Compound & Case & Method & Remark & Ir monovacancy formation energy [eV] & Self-interstitial formation energy in Ir [eV] \\
\hline
Ir self-diffusion along the coincidence interface of Ir(111) with N-terminated WC-type TaN(0001) & matched at 16:13 surface cells, rotated by 13.9°, TaN strained by 2.7% and 2.7% & PBEsol & the same calculation in r2SCAN missed its lab check; an idealized interface & 0.90 & -0.07 \\